h-HfRuP
functional: PET-MAD-S 1.6 (machine-learned potential)
V/N: 14.9 A^3/atom

MgPbSSe (space group R3m, No. 160), (11-20) in-plane biaxial strain of -1.6%
functional: PET-OMAD-S (machine-learned potential)
V/N: 22.4 A^3/atom

CuPt-ordered InAlP2 (space group R3m, No. 160)
functional: SevenNet-l3i5 (machine-learned potential)
V/N: 23.4 A^3/atom

PdCo2Si6 (palladium cobalt silicide) (space group P-3m1, No. 164)
functional: rev-vdW-DF2
V/N: 13.8 A^3/atom